| crystal | case | method | remark | change in vacuum level on surface modification, aligned to the potential in the slab interior [eV] |
|---|---|---|---|---|
| (2×1)-reconstructed Si(100) with one Cl on every dimer atom after Cl→F exchange of 3.4 per nm² | A = 1.18 nm² per surface cell | rev-vdW-DF2//r²SCAN+rVV10 | r2SCAN+rVV10 missed its lab check on level shifts | 0.23 |
| initially bare rutile TiO2(110), after replacing 0.9 O per nm² by 2 Br each | 1.15 nm² cell | RPBE//r²SCAN+rVV10 | a rebuilt layer, which a real surface needn't reach; sensitive to the slab's thickness | 0.40 |
| HBr-modified wurtzite ZnO(10-10) (4.5 molecules/nm² adsorbed on the clean surface) | A = 1.34 nm² per surface cell | r²SCAN+rVV10 | - | 1.04 |
| initially bare GaAs(110) surface at HF coverage of 2.2 nm⁻² | A = 1.35 nm² per surface cell | RPBE//r²SCAN+rVV10 | r2SCAN+rVV10 missed its lab check on level shifts | 0.60 |
| initially bare a-HfO2 with 0.8 HF adsorbed per nm² | A = 1.20 nm² per surface cell | RPBE//r²SCAN+rVV10 | one patch of a glass that a learned potential made | -0.05 |
| clean p(2×2)-reconstructed Ge(100) surface with asymmetric (buckled) dimers after uptake of 0.8 HF/nm² | A = 1.28 nm² per surface cell | r²SCAN+rVV10 | this method missed its lab check on level shifts | 0.28 |
| initially clean, siloxane-terminated α-quartz SiO2(0001) with 0.7 O/nm² replaced by Cl (2 Cl per O) | A = 1.44 nm² per surface cell | rev-vdW-DF2//r²SCAN+rVV10 | - | 0.00 |
| (0001) surface of AlN, three quarters of its topmost aluminum atoms capped by NH2 and the remainder by NH3, following adsorption of 6.0 HF per square nanometer | A = 1.00 nm² per surface cell | rev-vdW-DF2//r²SCAN+rVV10 | the polar slab has an unscreened field | 0.18 |
| initially bare α-Al2O3(0001), after adsorbing 0.7 HBr per nm² | 1.37 nm² cell | rev-vdW-DF2//r²SCAN+rVV10 | - | 0.66 |
| initially unmodified, bare monoclinic ZrO2(-111) in which 3.0 O per square nanometre have each given way to 2 Br | A = 1.33 nm² per surface cell | RPBE//r²SCAN+rVV10 | - | 1.22 |
| (0001)-oriented β-Si3N4 whose surface, originally holding 6.0 F and 6.0 NH per nm², has lost 4.0 N/nm² and gained 3 F for every N lost | A = 1.50 nm² per surface cell | HSE06//r²SCAN+rVV10 | a rebuilt layer, which a real surface needn't reach | 1.29 |
| hydroxylated cubic bixbyite In2O3(111) (initial bridging OH density 3.4 nm⁻²) at an adsorbed HCl coverage of 4.5 nm⁻² | A = 1.78 nm² per surface cell | RPBE//r²SCAN+rVV10 | a rebuilt layer, which a real surface needn't reach | 2.09 |
| reconstructed hydroxylated hexagonal La2O3(0001) (OH-terminated) with 10.0 OH/nm² replaced by Br | A = 1.20 nm² per surface cell | r²SCAN+rVV10 | a rebuilt layer, which a real surface needn't reach | 2.34 |
| initially bare Si0.5Ge0.5(100), with buckled dimers (p(2×2)), after adsorbing 3.3 HF per nm² | A = 1.23 nm² per surface cell | rev-vdW-DF2//r²SCAN+rVV10 | one random arrangement of the alloy; r2SCAN+rVV10 missed its lab check on level shifts | 0.49 |